DFT results

Calculations on gaseous AlMe3(OMe2) (name: (dimethyl ether)trimethylaluminium) with ωB97M-V without VV10//ωB97X-D3(BJ) (remark: not checked against measurements) yield a static isotropic electronic polarizability α_iso of 14.5 Å^3.
With HSE06 + Boltzmann transport with a constant mean free path, we obtain for V2CAs in P63/mmc (r2SCAN structure) (remark: the same calculation in r2SCAN missed its lab check) an ordinary R_H (B ∥ a, B → 0, 295 K) of -0.557 ×10⁻¹⁰ m³/C, a low-field ordinary Hall coefficient R_H at 295 K for B ∥ c of -2.89 ×10⁻¹⁰ m³/C and a direction-averaged ordinary low-field Hall coefficient R_H at 295 K (negative for electrons) of -1.33 ×10⁻¹⁰ m³/C.